First-principles data

formula, space group, case, functional, remark, result
BN, F-43m, "Sb on B's site, in the growth that favours it most, with chemical potentials relative to the elements of 0 eV for Sb and -1.6 eV for B", r2SCAN with HSE06 band edges, not converged with the cell's size; an unsure finite-size correction; not checked against measurements, E_form at the VBM (q = +2) 6.43 eV; formation energy ΔEf with the Fermi level at the center of the bandgap 12.22 eV
wurtzite-structure Al0.67Sc0.33N with 8.33% of its cation sites occupied by B, -, "(0001) growth plane, +2% biaxial strain, disorder represented by a single quasi-random Al28Sc16B4N48 supercell", DFT (LDA), not checked against measurements, "low-frequency dielectric constant for E ⊥ c, clamped cell 10.81; static dielectric constant along c at fixed strain 19.63"
"Te-doped Si3Ge (P-4m2, 1.5×10²¹ cm⁻³, 4.17% of Si sites substituted)", -, "ordered alloy, periodic array of neutral dopants, site beside 2 Si and 2 Ge, at the undoped r2SCAN lattice, site symmetry mm2, no spin-orbit coupling", LAK on r2SCAN geometries, "the same calculation in HSE06 missed its lab check; another form is close in energy, and other methods may prefer it", rigid-band electron optical effective mass of the undoped host at equal carrier density 0.470 m0; unscreened free-carrier plasma energy from rigid filling of the undoped host's conduction bands to the same electron concentration 2.97 eV
"layered hexagonal AlN with Zr donors on 18.8% of the cation sublattice and compensating metal-site vacancies on 6.25% of it, flat layers imposed", -, "0 GPa, Al36Zr9N48 quasirandom supercell, single configuration", DFT (LDA), not checked against measurements, ΔE relative to wurtzite 67.9 meV per formula unit
"amorphous SiO2 with 4.1 OH per nm², carrying the product of O-H* + Mo(NtBu)2(NMe2)2 → O-Mo(NtBu)2(NMe2)* + HNMe2", -, "reaction Mo(NtBu)2(NMe2)* + H2 → MoH(NtBu)(NHtBu)(NMe2)*, 1.45 nm² cell, gas at 10 Pa", transition-state theory on rev-vdW-DF2//r2SCAN+rVV10, "not checked against measurements; one patch of a glass that a learned potential made; the product can fall back, so it assumes a further step that takes 1 s; the slab has a lower form; with estimated vibrations", "log10 of net reaction events per site per second at 150 °C, disregarding competing reactions -16.4; log10 of net reaction events per site per second at 250 °C, disregarding competing reactions -15.4; log10 of net reaction events per site per second at 350 °C, disregarding competing reactions -14.8; log10 of net reaction events per site per second at 450 °C, disregarding competing reactions -14.3"
the reaction HI* + Cl* → HCl* + I* on Rh(111), -, -, harmonic transition-state theory on RPBE//rev-vdW-DF2, -, "log10 k_fwd (s⁻¹ per site, unit coverages) at 200 °C 11.0; log10 k_fwd (s⁻¹ per site, unit coverages) at 300 °C 11.2; log10 k_fwd (s⁻¹ per site, unit coverages) at 400 °C 11.3; base-10 logarithm of the per-site reverse rate constant in s⁻¹ at 300 °C and unit coverages 5.9"
gas-phase silyl group transfer between NbCl5 and Si2H6 producing Nb(SiH3)Cl4 and SiH3Cl, -, -, ωB97M-V//ωB97X-D3(BJ), not checked against measurements, ΔH of reaction at 298 K -8.6 kJ mol⁻¹; reaction Gibbs energy ΔrG at 100 °C and 1 bar -14.9 kJ mol⁻¹; reaction Gibbs energy ΔrG at 200 °C and 1 bar -16.3 kJ mol⁻¹; reaction Gibbs energy ΔrG at 300 °C and 1 bar -17.5 kJ mol⁻¹; reaction Gibbs energy ΔrG at 400 °C and 1 bar -18.7 kJ mol⁻¹
Y on the Zr sublattice paired with a missing O atom at the 180° ferroelectric domain wall on (010) in polar orthorhombic (Pca2₁) ZrO2, -, "Pbca-like wall with tetragonal mode reversed and polar layers in registry, q = +1, defect pair at (0, 0, 0) and (0.25, -0.25, 0.25) in the nonpolar parent cell, 3-fold coordinated O site, one pair per 54 Å² of wall, wall motion with O passing through the cation plane", PBEsol on r2SCAN+rVV10 geometries, not checked against measurements, activation energy for motion of an equal area of pristine domain wall 0.650 eV
wurtzite-structure Al0.67Sc0.33N with 2.08% of its cation sites occupied by In, -, "zero stress, single Al31Sc16InN48 SQS, monodomain state", DFT-PBEsol, not checked against measurements, "piezoelectric coefficient e33 2.64 C/m2; piezoelectric coefficient e31 -0.76 C/m2; piezoelectric coefficient e15 -0.26 C/m2; effective piezoelectric stress coefficient e31,f of a clamped film -2.64 C/m2"
Al-terminated C2/m CuAl(001) with one adsorbed N atom per cell, -, "cut with its top layer 0.22 Å above the next (Al) layer, termination variant 1, 146 Å² surface cell, cell with β = 125°", DFT (r2SCAN), not checked against measurements; the bare face reconstructs in this cell, k∥-conserving fraction of electron reflection 0.45; proportion of electrons scattered into another band on reflection 0.53
H_O substitutional defect in an Mo(110)/amorphous Al2O3/Mo(110) metal-insulator-metal stack, -, "in a-Al2O3, 8.8 Å from the outermost atomic plane of the electrode at interface 1, coordinated by 3 Al, 8.9×10¹³ cm⁻²", hybrid DFT (HSE06), one site in one model; the defect moves or rebonds away from this site, "charge state at the electrode Fermi level 1 e; number of electrons the electrode gains from the defect, from Bader analysis 0.33; shortest bond length of the H atom, to Al 1.6 Å; atoms-in-molecules (AIM) net charge on the hydrogen atom -0.78 e"
hydroxylated wurtzite ZnO(0001) (5.6 bridging OH/nm²), -, "O atom (in C2H5O3Zn; bonded to H and O; accepting an H bond from O, donating an H bond to O) of the adsorbed product of the step O-ZnEt* + O3 → O-Zn(CH2CH2-OOOH)* (earlier: ZnEt2 binds at O-H and loses Et as C2H6), coverage 0.92 × 10¹⁴ cm⁻²", PBEsol ΔSCF on r2SCAN+rVV10 geometries, "not checked against measurements; the slab has an unscreened polarization field; the product may have lower forms; less sure, as electrons probably drifted into a level that the hole pulls down", O 1s BE shift (reference: O attached to O in O3 vapor) -5.93 eV
ZrO2/SiO2 bilayer on (001) silicon, -, O atom (bonded to 2 Si at 1.61 to 1.62 Å with an angle of 146°; 2.5 Å into the amorphous SiO2 from the Si/SiO2 interface at the channel's upper face) in a stack, PBEsol ΔSCF on HSE06 geometries, atoms' shifts narrowly missed their lab check; one small model of the interface, "shift in oxygen 1s binding energy from the average for atoms inside the amorphous SiO2 layer atop the channel 0.00 eV; ΔE_init(O 1s) relative to the mean binding energy inside the a-SiO2 on the channel's upper face -0.05 eV; screening term in ΔEB(O 1s), with zero at the interior mean of the a-SiO2 film on the top surface of the channel 0.05 eV"
H interstitial near the SiO2/4H-SiC(1-100) interface, -, "0.9 Å from interface 1 in a-SiO2, bonded to 1 O for q = +1 and to 1 O for q = -1", DFT (r2SCAN), "one site in one model; shallow levels aren't counted; the H stays a proton, with its electrons on the stack's own atoms", stable charge state at the VBM of 4H-SiC 1 e; q at EF = E_CBM (4H-SiC) -1 e
[Ga(C4H5O6)(H2O)5]2+ (solvent: water), -, "octahedral, singlet, ligand bound by 1 carboxyl O, protonated at alcohol O ×2 and carboxyl O; ligand, in any protonation state: L-tartrate", B3LYP-D4/C-PCM with no outer waters, -, highest harmonic frequency 3792 cm^-1
TiAl3, No. 139, "Ag-on-Al substitution, most stable of the symmetry-inequivalent sites", DFT (r2SCAN), -, "Bader charge on Ag -1.59 e; Ag site moment, m(Ag) 0.0 μB; trace of the relaxation volume tensor 2.7 Å³; closest Ag-Al contact 2.70 Å; closest Ag-Ti contact 2.92 Å"
amorphous In-Ga-Zn-O (In:Ga:Zn = 1:3:2), -, "O atom (bonded to 1 In, 2 Ga and 1 Zn; 3.05 Å from the defect) at an O vacancy holding one H (charge -1; as H on metal; the missing O was bonded to 1 In and 2 Ga; nearest metals Ga at 1.5 Å, Ga at 1.7 Å, In at 2.7 Å, Zn at 3.1 Å and In at 3.5 Å)", LAK on r2SCAN geometries, "such values missed their lab check; a learned potential made the glass; metals trap two of the electrons, and in HSE06 such forms are almost never as stable as charge +1; the sign means little, as η is near 1", ¹⁷O C_Q 2.86 MHz
free-standing (001) slab of tetragonal (P42/nmc) ZrO2 with 6 cation layers, -, "orientation given for a 3.6 × 3.6 × 5.2 Å bulk cell, uncapped film at its equilibrium in-plane lattice constants, areas referred to the as-cut film", HSE06 on r2SCAN+rVV10 geometries, "not checked against measurements; the film left that phase as it relaxed, and what it became depends on the search; the k-mesh can miss a band edge", E_vac − E_VBM averaged over both surfaces 9.08 eV; E_vac − E_CBM averaged over both faces 3.53 eV; calculated E_gap (counting any surface states) 5.55 eV
gas-phase reaction Si(nPr)4 → Si(nPr)3 + nPr, -, -, a collision-limit estimate on ωB97M-V//PBE0-D3(BJ), not checked against measurements, log₁₀ of the upper-bound high-pressure-limit rate coefficient in s⁻¹ at 200 °C -20.7; log₁₀ of the upper-bound high-pressure-limit rate coefficient in s⁻¹ at 300 °C -13.4; log₁₀ of the upper-bound high-pressure-limit rate coefficient in s⁻¹ at 400 °C -8.2
the gas-phase reaction [Y(SiH3)3]2 → 2 Y(SiH3)3, -, -, ωB97M(2)//PBE0-D3(BJ), not checked against measurements, enthalpy change of dissociation at 298 K 369.0 kJ mol⁻¹
amorphous Al2O3 surface bearing 7.2 OH groups per nm², -, "reaction MoO2Br2 → MoO2Br* + Br* at a full inhibitor layer of bis(dimethylamino)dimethylsilane (bound by SiMe2(NMe2)2 + H* → SiC4H12N* + C2H7N; 1.8 per nm²), less one molecule per cell,, 1.11 nm² supercell", r2SCAN+rVV10, not checked against measurements; one patch of a glass that a learned potential made; the slab has a lower form, "saddle-point energy relative to the isolated reactants -0.25 eV; surface reaction barrier starting from the adsorbed state 1.31 eV; shift of the transition-state energy by the inhibitor, inhibited less uninhibited surface, each at its best site 0.23 eV; ΔEr for forming the adsorbed products from the non-interacting reactants -1.16 eV"
"InGaZnO4 (amorphous, low density, 5.24 g/cm³)", -, "O atom (bonded to 1 In, 1 Ga and 1 Zn; 3.48 Å from the defect) at an O vacancy holding one H (charge +1; as H on metal; the missing O was bonded to 2 Ga and 2 Zn; nearest metals Ga at 1.8 Å, Ga at 1.9 Å, Zn at 2.6 Å, Zn at 3.3 Å and Zn at 3.6 Å)", HSE06 on r2SCAN geometries, such values missed their lab check; a learned potential made the glass, ¹⁷O C_Q 5.18 MHz
amorphous In2O3 (a-In2O3), -, "In atom (bonded to 5 O; to 6 O without the defect; 2.99 Å from the defect) at interstitial H (charge -1; as a hydroxyl; nearest metals In at 2.6 Å, In at 2.7 Å, In at 2.8 Å, In at 2.9 Å and In at 3.0 Å)", HSE06 on r2SCAN geometries, "such values missed their lab check, which had only other elements; a learned potential made the glass; metals trap two of the electrons, and in HSE06 such forms are almost never as stable as charge +1; includes a lasting rearrangement of the glass", quadrupole coupling constant C_Q of ¹¹⁵In 194 MHz
polar orthorhombic (Pca21) HfO2 with Ti on 6.25% of the cation sites, -, "(111) layer strained biaxially by 0%, random alloy modelled by a single Hf30Ti2O64 SQS, no domain walls, long axis as 1 and polarization direction as 3, fluorite taken as the nonpolar reference", DFT (r2SCAN), not checked against measurements, "d33,eff of a clamped film along the film normal -1.92 pm/V"